r²SCAN run on C4 N1 V1 W4 (space group P3m1) finished: formation energy per atom = -0.36 eV atom⁻¹